Simulation summary

crystal; system; functional; mean bond length from Pd to Cl [Å]; mean bond length from Pd to water [Å]; number of hydrogen bonds donated to the outer waters; number of hydrogen bonds accepted from the outer waters
[PdCl2(H2O)2] (solvent: water); square-planar configuration, multiplicity 1; B3LYP-D4/C-PCM with 12 explicit outer waters; 2.316; 2.085; 4; 4